Simulation summary

PBE gives T-CuLa2O4 (space group I4/mmm) (+3.6% biaxial strain parallel to (110)) a computed VBM–CBM gap of 0.00 eV.

PBEsol predicts that Co2TaZr2Si3 (space group Cmc21) (-0.8% biaxial strain parallel to (001)) has a unit-cell parameter a of 3.703 Å, a lattice constant b of 9.791 Å, a lattice parameter c of 12.71 Å, a crystallographic density Dx of 8.154 g/cm^3, a mean distance to the closest neighbouring atom of 2.399 Å and a smallest first-neighbour distance of zirconium of 2.637 Å.

vdW-DF-cx predicts that TiHfC2O8 (space group I-4m2) (under an applied pressure of 1.5 GPa) has a direction-averaged hole mass mh (harmonic mean) of 1.951 m0.

PET-OMAD-S (machine-learned potential) gives VTi6Sc (space group P-6m2) a lowest zone-center optical phonon frequency (negative if imaginary) of 101.0 cm⁻¹.